* tetragonal CuAg2SbSe4 (space group I-4): r2SCAN width of the hyperbolic range of photon energy 0.00 eV, chroma C* 8, lightness L* 59, redness a* 2, yellowness b* -8, share of sunlight that a flat surface absorbs 68 %
* monoclinic ScTe5 (space group P2_1/c): r2SCAN density 4.90 g/cm³, energy above competing phases 132 meV/atom, cohesive energy 3.03 eV/atom